HSE06 ΔSCF on r2SCAN geometries gives a Zn atom (with a share of the trapped electrons; neighbours O at 1.94, 1.99 and 1.99 Å; nearest metal In at 2.58 Å; 2.2 Å from the defect) at an O vacancy holding one H (charge -1; as H on metal; the missing O was bonded to 1 In and 3 Zn; nearest metals In at 1.4 Å, Zn at 2.2 Å, Zn at 2.4 Å, Zn at 3.0 Å and In at 3.2 Å) in amorphous InGaZnO4 (remark: not checked against measurements; a learned potential made the glass; metals trap two of the electrons, and in HSE06 such forms are almost never as stable as charge +1; includes a lasting rearrangement of the glass; without the cell's charged background, about 0.2 eV higher per unit of positive charge) a Zn 2p core-level binding energy shift relative to the Zn average in the defect-free film of -0.58 eV.